crystal & system & functional & remark & zero-point vibrational energy correction to the dissolution energy at the most favourable site, with respect to N$_2$ gas [eV] & quantum zero-point correction to the diffusion activation energy [eV] \\
\hline
added nitrogen atom in amorphous Ta$_{75}$Si$_{25}$ & averaged over structural models & r2SCAN & not checked against measurements; the glass itself settled at a site, which makes this unsure; a most stable site has a host atom moved to another place, and a lower one may have been missed; a learned potential made the glass & 0.02 & -0.03 \\